## a-SiO₂ with a surface OH coverage of 4.1 per nm², MoO2Cl2 adsorbed on a full inhibitor layer of dichlorodimethylsilane (bound by SiMe2Cl2 + H* → SiC2H6Cl* + HCl; 2.8 per nm²), less one molecule per cell,, cell footprint 1.45 nm²
optB88-vdW//r²SCAN+rVV10 results
remark: not checked against measurements; one patch of a glass that a learned potential made; the slab has a lower form
molecular ΔE_ads (negative for binding): -0.76 eV